At the r2SCAN meta-GGA level, the (011) surface of RhGa3 in Cmcm shows a surface energy per unit area of 1.17 J/m^2. At the r2SCAN meta-GGA level, DyTm3Hg4 in Im-3m shows a ΔHf of -0.58 eV atom⁻¹. According to r2SCAN meta-GGA, V2Mo3 in R-3m has an incompressibility of 243 GPa. At the r2SCAN meta-GGA level, AlB2 in Immm shows a volume per atom of 9.2 A^3/atom.